ordered W0.5Mo0.5Pt (space group Pmmm)
functional: PBEsol
formation energy: -0.26 eV/atom

ZnSn3O4 (space group Pmm2)
functional: optB88-vdW
remark: doubtful: it includes the strain energy of another functional's geometry
formation energy: -1.43 eV/atom

ordered Ba0.5Sr2.5OS2 (space group Cm)
functional: HSE06
formation energy: -2.36 eV/atom

Ba5In (space group P4/mmm)
functional: MACE-MPA-0 (machine-learned potential)
formation energy: -0.14 eV/atom

WHf2O6 (space group C2)
functional: MS-B86bl
remark: doubtful: it includes the strain energy of another functional's geometry
formation energy: -2.48 eV/atom

RhAgCu2 (space group Fm-3m)
functional: PET-MAD-S 1.6 (machine-learned potential)
formation energy: 0.10 eV/atom

Sc3RhAl3Si2 (space group P-62m)
functional: PBEsol
formation energy: -0.88 eV/atom

Ge2SSeTe2 (space group Imm2)
functional: MACE-MPA-0 (machine-learned potential)
remark: doubtful: it relaxed to a cell whose proportions differ from the given one's by over 8%
formation energy: 0.02 eV/atom

VPd2Cu (space group P4/mmm)
functional: r2SCAN
formation energy: -0.19 eV/atom

ordered Ta0.5Nb0.5Mo (space group Fm-3m)
functional: rSCAN
formation energy: -0.17 eV/atom

HfIrCuAl (space group F-43m)
functional: r2SCAN+SOC
formation energy: -0.71 eV/atom

Ti2RuPtGa2 (space group P-6m2)
functional: LDA
formation energy: -0.70 eV/atom

LaBi2O4Br (space group P4/mmm)
functional: vdW-DF-cx
formation energy: -2.24 eV/atom

Cd3Hg2SSe4 (space group R3m)
functional: LDA
remark: doubtful: it includes the strain energy of another functional's geometry
formation energy: -0.41 eV/atom

VIrMn (space group P63/mmc)
functional: SevenNet-0 (machine-learned potential)
formation energy: -0.30 eV/atom

Cs2KMoI6 (space group Fm-3m)
functional: PBEsol
formation energy: -1.13 eV/atom

AgGaSe2 (space group P42/m)
functional: r2SCAN
formation energy: -0.45 eV/atom
observed: AgGaSe2 (I-42d): formation enthalpy -239.4 kJ/mol (298 K, EMF)

Co2AlSi2 (space group P-3m1)
functional: r2SCAN+rVV10
formation energy: -0.47 eV/atom

HfGeO4 (space group I-4m2)
functional: RPA@r2SCAN
formation energy: -2.68 eV/atom

Sn2PtS6 (space group P-31m)
functional: rVV10
formation energy: -0.52 eV/atom

CoNiCu (space group P4mm)
functional: PBEsol
formation energy: 0.10 eV/atom

AsPTe3 (space group Cm)
functional: r2SCAN+D3(BJ)
formation energy: 0.08 eV/atom

Sn2Pb3Se2Te3 (space group R3m)
functional: SG4
formation energy: -0.39 eV/atom

CaPbTi2O6 (space group Pmm2)
functional: LDA
remark: doubtful: it includes the strain energy of another functional's geometry
formation energy: -3.09 eV/atom